Computed values

compound  space group  system  functional  remark  result
SrGeO3  Pm-3m  (100) surface, ending in GeO2 over SrO and, on the other side, ending in SrO over GeO2  r²SCAN  -  averaged surface energy E_surf 1.28 J/m2; average tensile surface stress (τ_11 + τ_22)/2 2.7 N/m
EuAl3(BO3)4 (europium aluminum borate)  C2  (1 1 0) surface plane, O-terminated, with O and Al beneath and, on the other side, O-terminated, with O, B and EuO beneath  r²SCAN  -  averaged surface energy E_surf 0.94 J/m2; average tensile surface stress (τ_11 + τ_22)/2 2.9 N/m
Si11Y8  Imm2  (0 1 1) surface plane, Si-terminated, with Si beneath and, on the other side, Si-terminated, with Y beneath  r²SCAN  -  averaged surface energy E_surf 1.14 J/m2; average tensile surface stress (τ_11 + τ_22)/2 1.7 N/m
AuGaLa  Imm2  (1 0 1) surface plane, terminated by a half layer of Au, with La beneath and, on the other side, terminated by a half layer of Au, with 2 Ga beneath  r²SCAN  -  averaged surface energy E_surf 1.32 J/m2; average tensile surface stress (τ_11 + τ_22)/2 0.1 N/m
BaPb3-type yttrium trialuminide  -  (10-11) surface plane, Y-terminated, with Al beneath and, on the other side, YAl-terminated, with Y beneath  r²SCAN  -  averaged surface energy E_surf 1.28 J/m2; average tensile surface stress (τ_11 + τ_22)/2 0.9 N/m
Sc4As3Se  Cmmm  (010) surface, ending in Sc2AsSe over Sc2As2 and, on the other side, ending in Sc2As2 over Sc2AsSe  r²SCAN  -  averaged surface energy E_surf 0.70 J/m2; average tensile surface stress (τ_11 + τ_22)/2 1.7 N/m
Zr2Co3Ir  R-3m  (10-11) surface, ending in half a plane of Zr over Co and, on the other side, ending in half a plane of Zr over Co2Ir  r²SCAN  -  averaged surface energy E_surf 2.45 J/m2; average tensile surface stress (τ_11 + τ_22)/2 2.6 N/m
InS2Y4  Cmcm  (0 0 1) surface plane, YIn-terminated, with Y beneath and, on the other side, Y-terminated, with S, Y and S beneath  r2SCAN+rVV10  -  averaged surface energy E_surf 1.30 J/m2; average tensile surface stress (τ_11 + τ_22)/2 1.1 N/m
Pd4Zr3  R-3  (11-20) surface plane, terminated by 2 Pd, with Zr beneath and, on the other side, Zr-terminated, with Pd beneath  r²SCAN  -  averaged surface energy E_surf 1.65 J/m2; average tensile surface stress (τ_11 + τ_22)/2 1.4 N/m
O4Sr2V  Pna21  (1 0 0) surface plane, O-terminated, with SrO, V, O, O, V, SrO, O, O, Sr, SrO, SrO, VO, O, O, VO, SrO, SrO, Sr, O and O beneath and, on the other side, O-terminated, with Sr, SrO, SrO, VO, O, O, VO, SrO, SrO, Sr, O and SrO2 beneath  r2SCAN+U  The ionisation energy lies outside the usual range, so it may be wrong  averaged surface energy E_surf 0.90 J/m2; occupied surface-state energy referenced to the valence band top 0.36 eV; bulk CBM minus lowest unoccupied surface-state energy 0.21 eV; average tensile surface stress (τ_11 + τ_22)/2 0.2 N/m
Ag5Cu  P4/mmm  (1 0 0) surface plane, CuAg2-terminated, with 3 Ag beneath and, on the other side, terminated by 3 Ag, with CuAg2 beneath  r²SCAN  -  averaged surface energy E_surf 1.13 J/m2; average tensile surface stress (τ_11 + τ_22)/2 0.9 N/m
BaMnO6SrW  F-43m  (1 0 0) surface plane, O-terminated, with BaSr beneath and, on the other side, MnWO4-terminated, with O beneath  r2SCAN+U  -  averaged surface energy E_surf 1.14 J/m2; occupied surface-state energy referenced to the valence band top 0.57 eV; average tensile surface stress (τ_11 + τ_22)/2 1.5 N/m
ordered W0.75Mo0.25  P4/mmm  (1 1 0) surface plane, WMo-terminated, with 2 W beneath and, on the other side, terminated by 2 W, with WMo beneath  r²SCAN  -  averaged surface energy E_surf 4.17 J/m2; average tensile surface stress (τ_11 + τ_22)/2 3.0 N/m
O8SnZr3  P-43m  (1 0 0) surface plane, terminated by 2 O, with 2 Zr beneath and, on the other side, terminated by 2 O, with ZrSn beneath  r²SCAN  -  averaged surface energy E_surf 1.57 J/m2; occupied surface-state energy referenced to the valence band top 0.53 eV; bulk CBM minus lowest unoccupied surface-state energy 0.98 eV; average tensile surface stress (τ_11 + τ_22)/2 4.1 N/m
Ag3Se4Si  I-42m  (1 0 1) surface plane, Se-terminated, with Ag beneath and, on the other side, Ag-terminated, with Se beneath  r2SCAN+rVV10  -  averaged surface energy E_surf 0.41 J/m2; average tensile surface stress (τ_11 + τ_22)/2 -0.1 N/m
CN7Ti8  Fm-3m  (1 1 1) surface plane, terminated by a half layer of Ti, with CN3 beneath and, on the other side, terminated by a half layer of Ti, with 4 N beneath  r²SCAN  -  averaged surface energy E_surf 3.40 J/m2; average tensile surface stress (τ_11 + τ_22)/2 -0.2 N/m